Calculated properties

According to ωB97M-V//ωB97X-D3(BJ), the gas-phase abstraction Ir(MeCp)(cod) + OH → Ir(cyclo[C(CH2)CHCHCHCH])(cod) + H2O (cod: 1,5-cyclooctadiene) (remark: this method missed its lab check on transition metals' reaction enthalpies) has an enthalpy change of the reaction at 298 K of -102.9 kJ mol⁻¹, a ΔGr at 1 bar and 100 °C of -104.9 kJ mol⁻¹, a ΔGr at 1 bar and 200 °C of -105.6 kJ mol⁻¹, a ΔGr at 1 bar and 300 °C of -106.3 kJ mol⁻¹ and a ΔGr at 1 bar and 400 °C of -107.0 kJ mol⁻¹. At the r2SCAN+rVV10//PBE0-D3(BJ) level, the gas-phase reaction HfBr3 → HfBr2 + Br (remark: not checked against measurements) shows a reaction enthalpy ΔrH at T = 298 K of 456.8 kJ mol⁻¹. At the ωB97M-V//PBE0-D3(BJ) level, the gas-phase reaction IrCl(CO)3 → IrCl(CO)2 + CO (remark: not checked against measurements) shows a reaction enthalpy ΔrH at T = 298 K of 141.3 kJ mol⁻¹. At the PBE0-D3(BJ) level, the gas-phase reaction Zr(MeCp)2Me(OMe) + HF → Zr(MeCp)2MeF + MeOH (remark: not checked against measurements) shows a reaction enthalpy ΔHr at T = 298 K of -47.6 kJ mol⁻¹ and a ΔS(298 K, 1 bar) for the reaction of 26 J/(mol K). According to CCSD(T)//ωB97X-D3(BJ), the gas-phase silylation SiH2Cl2 + SiH4 → SiH3SiHCl2 + H2 (remark: not checked against measurements) has an enthalpy change of the reaction at 298 K of 16.3 kJ mol⁻¹. At the r2SCAN+rVV10//PBE0-D3(BJ) level, the gas-phase reaction CHCCHCCF2 → CHCCHCCF + F (remark: not checked against measurements) shows a reaction enthalpy ΔrH at T = 298 K of 449.0 kJ mol⁻¹. At the r2SCAN-D4//PBE0-D3(BJ) level, the gas-phase reaction AlH2(OEt) → AlH2(OH) + C2H4 (remark: not checked against measurements) shows a reaction enthalpy ΔHr at T = 298 K of 58.4 kJ mol⁻¹. At the r2SCAN-D4//PBE0-D3(BJ) level, the gas-phase reaction GaH2(NHMe) → GaH + MeNH2 (remark: not checked against measurements) shows a reaction enthalpy ΔHr at T = 298 K of 135.0 kJ mol⁻¹. According to rev-vdW-DF2//PBE0-D3(BJ), the gas-phase reaction SiI3CH2CHCH2 → CH2CHCH2 + SiI3 (remark: not checked against measurements) has a reaction enthalpy ΔrH at T = 298 K of 251.7 kJ mol⁻¹. According to CCSD(T)//ωB97X-D3(BJ), the bimolecular oxidative-addition reaction between Ni(CO)3(g) and SiH2Cl2(g) producing Ni(SiH2Cl)Cl(CO)3(g) (remark: the same calculation in ωB97M-V missed its lab check on transition metals' reaction enthalpies; a large T1 diagnostic; a species has a lower, rearranged form; the path may end in a higher isomer of the product) has an enthalpy change of the reaction at 298 K of 48.4 kJ mol⁻¹. At the ωB97M-V//ωB97X-D3(BJ) level, Ga(C2H5)3 + AlCl3 → Ga(C2H5)2Cl + Al(C2H5)Cl2 (gas-phase ligand exchange) (remark: not checked against measurements) shows an enthalpy change of the reaction at 298 K of -15.3 kJ mol⁻¹, a ΔGr at 1 bar and 100 °C of -21.7 kJ mol⁻¹, a ΔGr at 1 bar and 200 °C of -23.5 kJ mol⁻¹, a ΔGr at 1 bar and 300 °C of -25.2 kJ mol⁻¹ and a ΔGr at 1 bar and 400 °C of -27.0 kJ mol⁻¹. At the CCSD(T)//PBE0-D3(BJ) level, the gas-phase reaction SiBr2(CH3)2 → SiBr(CH2)(CH3) + HBr (remark: not checked against measurements) shows a reaction enthalpy ΔrH at T = 298 K of 319.9 kJ mol⁻¹. At the PBE0-D3(BJ) level, the gas-phase reaction Ni(MeCp)2 + H2O → Ni(MeCp)(OH) + MeCpH (remark: not checked against measurements) shows a reaction enthalpy ΔHr at T = 298 K of 93.2 kJ mol⁻¹ and a ΔS(298 K, 1 bar) for the reaction of 45 J/(mol K). At the PBE0-D3(BJ)//ωB97X-D3(BJ) level, the gas-phase abstraction TiCl4 + SiH3 → TiCl3 + SiH3Cl (remark: the same calculation in ωB97M-V missed its lab check on transition metals' reaction enthalpies) shows an enthalpy change of the reaction at 298 K of -82.1 kJ mol⁻¹. According to CCSD(T)//ωB97X-D3(BJ), RhF6 + BH3 → RhHF5 + BH2F (gas-phase ligand exchange) (remark: not checked against measurements; a large T1 diagnostic; a species has a lower, rearranged form) has an enthalpy change of the reaction at 298 K of -192.9 kJ mol⁻¹. According to CCSD(T)//ωB97X-D3(BJ), the gas-phase ligand exchange Co(CH2CHCH2)(CO)3 + BH3 → CoH(CO)3 + BH2CH2CHCH2 (remark: not checked against measurements; a large T1 diagnostic) has an enthalpy change of the reaction at 298 K of 86.6 kJ mol⁻¹. According to ωB97M-V//PBE0-D3(BJ), the gas-phase reaction GeH4 + H2O → GeH3(OH) + H2 (remark: not checked against measurements) has a reaction enthalpy ΔHr at T = 298 K of -0.8 kJ mol⁻¹, a reaction free energy at 298 K and 1 bar of 0.0 kJ mol⁻¹, a reaction free energy at 500 K and 1 bar of 0.0 kJ mol⁻¹ and a reaction free energy at 700 K and 1 bar of -1 kJ mol⁻¹. At the r2SCAN-D4//ωB97X-D3(BJ) level, the gas-phase reaction MoO2Br2 + SiH(NH2)3 → MoH(O)2Br + SiBr(NH2)3 (second reactant: a molecular model of a hydride on nitride; surface modeled: silicon nitride) (remark: not checked against measurements) shows an enthalpy change of the reaction at 298 K of 32.9 kJ mol⁻¹. At the r2SCAN-D4//PBE0-D3(BJ) level, the gas-phase reaction NiF2 + SiH4 → NiHF + SiH3F (remark: not checked against measurements) shows a reaction enthalpy ΔHr at T = 298 K of -13.3 kJ mol⁻¹. According to PBE0-D3(BJ)//ωB97X-D3(BJ), In(CH3)3 + AlI3 → In(CH3)2I + Al(CH3)I2 (gas-phase ligand exchange) (remark: not checked against measurements) has an enthalpy change of the reaction at 298 K of -54.9 kJ mol⁻¹. At the RPBE//PBE0-D3(BJ) level, the gas-phase reaction SiI2(CH3)2 → C2H6 + SiI2 (remark: not checked against measurements) shows a reaction enthalpy ΔrH at T = 298 K of 148.6 kJ mol⁻¹. According to PBE0-D3(BJ)//ωB97X-D3(BJ), the gas-phase reaction of TiCl4 with (CH3)2NNH2 to form Ti(CH3N(CH3)NH)Cl3 by proton transfer and HCl elimination (remark: the same calculation in ωB97M-V missed its lab check on transition metals' reaction enthalpies) has an enthalpy change of the reaction at 298 K of -8.6 kJ mol⁻¹. According to PBE0-D3(BJ)//ωB97X-D3(BJ), HfCl4 + AlH(CH3)2 → HfHCl3 + Al(CH3)2Cl (gas-phase ligand exchange) (remark: not checked against measurements) has an enthalpy change of the reaction at 298 K of 27.0 kJ mol⁻¹. According to ωB97M(2)//PBE0-D3(BJ), the gas-phase reaction CH3NC(CH3)NCH2 → CH3NCCH2 + CH2NH (remark: not checked against measurements) has a reaction enthalpy ΔrH at T = 298 K of 129.6 kJ mol⁻¹. According to ωB97M-V//PBE0-D3(BJ), the gas-phase reaction AsF3 + NH3 → AsF2(NH2) + HF (remark: not checked against measurements) has a reaction enthalpy ΔHr at T = 298 K of 44.9 kJ mol⁻¹, a reaction free energy at 298 K and 1 bar of 42 kJ mol⁻¹, a reaction free energy at 500 K and 1 bar of 40 kJ mol⁻¹ and a reaction free energy at 700 K and 1 bar of 37 kJ mol⁻¹. At the PW6B95-D3(BJ)//ωB97X-D3(BJ) level, MoO2Br2 + SiH2Cl2 → MoO2BrCl + SiH2BrCl (gas-phase ligand exchange) (remark: not checked against measurements) shows an enthalpy change of the reaction at 298 K of 10.7 kJ mol⁻¹. According to CCSD(T)//ωB97X-D3(BJ), the gas-phase silylation reaction MoOF4 + Si2H6 → MoO(SiH3)F3 + SiH3F (remark: not checked against measurements) has an enthalpy change of the reaction at 298 K of -43.5 kJ mol⁻¹. According to PBE0-D3(BJ), the gas-phase reaction Mg(iBu)2 → MgH(iBu) + Me2C=CH2 (remark: not checked against measurements) has a reaction enthalpy ΔHr at T = 298 K of 95.7 kJ mol⁻¹ and a ΔS(298 K, 1 bar) for the reaction of 172 J/(mol K). At the PBE0-D3(BJ) level, the gas-phase reaction GaMe3 + HF → GaMe2F + CH4 shows a reaction enthalpy ΔHr at T = 298 K of -119.4 kJ mol⁻¹ and a ΔS(298 K, 1 bar) for the reaction of -2 J/(mol K). According to PBE0-D3(BJ), the gas-phase reaction MoBr4 + SiH4 → MoHBr3 + SiH3Br (remark: not checked against measurements) has a reaction enthalpy ΔHr at T = 298 K of 38.8 kJ mol⁻¹ and a ΔS(298 K, 1 bar) for the reaction of 35 J/(mol K). According to r2SCAN-D4//PBE0-D3(BJ), the gas-phase reaction Si(nPr)Cl3 + H2O → Si(nPr)Cl2(OH) + HCl has a reaction enthalpy ΔHr at T = 298 K of -16.3 kJ mol⁻¹. According to r2SCAN-D4//PBE0-D3(BJ), the gas-phase reaction IrF5 + SiH4 → IrHF4 + SiH3F (remark: not checked against measurements; spin-orbit coupling is treated only roughly; a ground state's spin is unsure) has a reaction enthalpy ΔHr at T = 298 K of -255.7 kJ mol⁻¹.